With r2SCAN, we obtain for Rb₃InH₆ (Fm3̄m, cubic) a volume per atom of 19.4 A^3/atom.
With r2SCAN, we obtain for In₂GaAl₃P₆ (C222, orthorhombic) a volume per atom of 22.1 A^3/atom.
Calculations on Cu₂ZnCl₄ (P4̄2m, tetragonal) with LDA yield a volume per atom of 19.5 A^3/atom.
With LDA, we obtain for Rb₂PtF₄Cl₂ (I4/mmm, tetragonal) a volume per atom of 18.2 A^3/atom.